Calculated properties

1. La3Ni4In7 (C2/m, no. 12): r2SCAN CIELAB lightness L* 78, CIELAB red-green coordinate a* 2, CIELAB yellow-blue coordinate b* 3, chroma in the CIE L*a*b* colour space 4
2. B2 WMo (Pm-3m): r2SCAN CIELAB lightness L* 79, CIELAB red-green coordinate a* 1, CIELAB yellow-blue coordinate b* -1, chroma in the CIE L*a*b* colour space 1